{"formula": "Ir4Ru5", "sg": "R-3m", "xc": "r2SCAN", "B_0 [GPa]": 358}
{"formula": "Ni3Nb3C", "sg": "Fd-3m", "xc": "r2SCAN", "B_0 [GPa]": 219}
{"formula": "NiCu7Y24O48", "sg": "P-1", "xc": "r²SCAN+U", "B_0 [GPa]": 151}
{"formula": "alpha-Pd3Mg", "sg": "I4/mmm", "xc": "r2SCAN", "B_0 [GPa]": 144}